Computed values

[DFT-PBE] rhombohedral hafnium tungsten carbide (Hf4WC5) (R-3m, rhombohedral), (0001)-plane biaxial strain: +1%: DOS within ~0.2 eV of E_F = 0.199 states/eV per atom
[LDA+SOC] trigonal SbAlNP (P3m1, trigonal): DOS within ~0.2 eV of E_F = 0.284 states/eV per atom
[r2SCAN+rVV10] monoclinic VTi3C2N2 (Cm, monoclinic): DOS within ~0.2 eV of E_F = 0.404 states/eV per atom
[DFT-PBEsol] tetragonal intermetallic NiCoPtAl3 (P4mm, tetragonal): DOS within ~0.2 eV of E_F = 0.476 states/eV per atom
[DFT-PBE] tetragonal Al2NP (P-4m2, tetragonal) (remark: doubtful): DOS within ~0.2 eV of E_F = 0.082 states/eV per atom
[DFT-PBEsol] Sn3S4Se2, sheet, on the lattice of W3S4Se2: DOS within ~0.2 eV of E_F = 0.271 states/eV per atom
[RPBE] orthorhombic Ta3CN2 (Amm2, orthorhombic), (001)-plane biaxial strain: -2.4%: DOS within ~0.2 eV of E_F = 0.207 states/eV per atom
[DFT (LDA)] orthorhombic ordered ZrSi0.5Ge0.5 (Pmn2_1, orthorhombic), (001)-plane biaxial strain: -1%: DOS within ~0.2 eV of E_F = 0.246 states/eV per atom, E(ε) − E(0) = 3.542 meV atom⁻¹, avg. in-plane stress (+ = tension) = -3.311 GPa
[DFT (LDA)] ZrHfSe2Te2, 2D form (remark: doubtful): DOS within ~0.2 eV of E_F = 0.216 states/eV per atom
[DFT-PBEsol] rock salt silver fluoride (Fm-3m, cubic): DOS within ~0.2 eV of E_F = 0.642 states/eV per atom, mean carrier speed at the Fermi energy = 1.846 10⁵ m/s, second-order elastic constant C11 = 89.11 GPa, second-order elastic constant C12 = 72.29 GPa, second-order elastic constant C44 = -6.64 GPa
[DFT-PBEsol] PbSi2Ge3 (P3m1): DOS within ~0.2 eV of E_F = 0.149 states/eV per atom
[DFT-PBEsol] rhombohedral tin ruthenium arsenide (SnRuAs2) (R3m, rhombohedral): DOS within ~0.2 eV of E_F = 0.601 states/eV per atom, mean carrier speed at the Fermi energy = 4.742 10⁵ m/s
[vdW-DF2] HfZr4CN4 (R3m): DOS within ~0.2 eV of E_F = 0.321 states/eV per atom
[DFT-PBEsol] tetragonal intermetallic RuCu2Al6 (I4/mmm, tetragonal), (001)-plane biaxial strain: +3%: DOS within ~0.2 eV of E_F = 0.438 states/eV per atom, avg. in-plane stress (+ = tension) = 4.716 GPa
[DFT-PBE] Nb4CN3 (P3m1): DOS within ~0.2 eV of E_F = 0.420 states/eV per atom
[DFT-PBEsol] NiAs-type SnPt: DOS within ~0.2 eV of E_F = 0.366 states/eV per atom, mean carrier speed at the Fermi energy = 9.671 10⁵ m/s, isotropically averaged Drude plasma energy = 7.294 eV, intraband plasma energy for polarisation parallel to the basal plane = 7.962 eV, ħω_p,c = 5.728 eV, bulk resistivity × MFP, directional mean = 10.09 10⁻¹⁶ Ω m²
[DFT-PBE] rhombohedral titanium niobium tantalum carbide (Ti2NbTa2C5) (R3m, rhombohedral), (0001)-plane biaxial strain: -1%: DOS within ~0.2 eV of E_F = 0.301 states/eV per atom, E(ε) − E(0) = 4.158 meV atom⁻¹, avg. in-plane stress (+ = tension) = -6.154 GPa
[DFT-PBE] RuIr (P4/mmm), +0.75% shear strain between [001] and [110]: DOS within ~0.2 eV of E_F = 0.939 states/eV per atom, mean carrier speed at the Fermi energy = 6.664 10⁵ m/s, E(ε) − E(0) = 0.676 meV atom⁻¹, τ_shear = 2.035 GPa
[PBE+D3(BJ)] tetragonal barium tin lead oxide (Ba2SnPbO6) (P4/mmm, tetragonal), (100)-plane biaxial strain: -1% (remark: doubtful): DOS within ~0.2 eV of E_F = 0.030 states/eV per atom
[DFT-PBEsol] tetragonal intermetallic NiCu2Zn (P4/mmm, tetragonal), under 3 GPa: DOS within ~0.2 eV of E_F = 0.275 states/eV per atom, mean carrier speed at the Fermi energy = 6.416 10⁵ m/s, isotropically averaged Drude plasma energy = 5.950 eV, intraband plasma energy for polarisation parallel to the basal plane = 6.566 eV, ħω_p,c = 4.469 eV, bulk resistivity × MFP, directional mean = 11.16 10⁻¹⁶ Ω m²
[SCAN] monoclinic In4ISe2S (Cm, monoclinic), under 1 GPa: DOS within ~0.2 eV of E_F = 0.455 states/eV per atom
[vdW-DF] β-tin Si (I41/amd): DOS within ~0.2 eV of E_F = 0.374 states/eV per atom, mean carrier speed at the Fermi energy = 12.16 10⁵ m/s
[AM05] hexagonal Cr2SbTe (P-6m2, hexagonal), (0001)-plane biaxial strain: -1.2%: DOS within ~0.2 eV of E_F = 0.630 states/eV per atom, mean carrier speed at the Fermi energy = 3.951 10⁵ m/s, spin polarisation in the vicinity of the Fermi level = 25.97 %, maximum site-projected spin moment = 2.821 Bohr magnetons, E(ε) − E(0) = 2.834 meV atom⁻¹, avg. in-plane stress (+ = tension) = -1.948 GPa
[LDA (VWN)] trigonal GeSe2 (germanium diselenide) (P-3m1, trigonal): DOS within ~0.2 eV of E_F = 0.342 states/eV per atom, mean carrier speed at the Fermi energy = 3.386 10⁵ m/s
[DFT-PBE] monoclinic intermetallic TaMoCo3Ni3 (Pm, monoclinic), (001)-plane biaxial strain: -2.25% (remark: doubtful): DOS within ~0.2 eV of E_F = 0.646 states/eV per atom
[DFT-PBE] tetragonal NiC3P4 (I-42m, tetragonal), under 4 GPa (remark: doubtful): DOS within ~0.2 eV of E_F = 0.044 states/eV per atom
[DFT-r2SCAN] cubic intermetallic Li2CdPb (Fm-3m, cubic): DOS within ~0.2 eV of E_F = 0.321 states/eV per atom, mean carrier speed at the Fermi energy = 10.45 10⁵ m/s
[DFT-PBE] tetragonal intermetallic Sn3Al (P4/mmm, tetragonal) (remark: doubtful: the cell's symmetry or starting geometry may have kept it from a lower structure): DOS within ~0.2 eV of E_F = 0.530 states/eV per atom, mean carrier speed at the Fermi energy = 10.57 10⁵ m/s
[DFT-r2SCAN] rhombohedral ordered Sn0.25Ge0.75 (R3m, rhombohedral), uniaxial strain ∥ [11-20]: -1.5%, transverse dimensions constant: DOS within ~0.2 eV of E_F = 0.032 states/eV per atom, E(ε) − E(0) = 2.486 meV atom⁻¹, uniaxial stress (tension positive) = -1.846 GPa
[PW91] hexagonal Ti3P2S3 (P-62m, hexagonal): DOS within ~0.2 eV of E_F = 0.286 states/eV per atom
[DFT-PBE] trigonal intermetallic Sr2In2AlPb (P3m1, trigonal): DOS within ~0.2 eV of E_F = 0.544 states/eV per atom
[DFT-r2SCAN] WVS2Se2, 2D form: DOS within ~0.2 eV of E_F = 0.454 states/eV per atom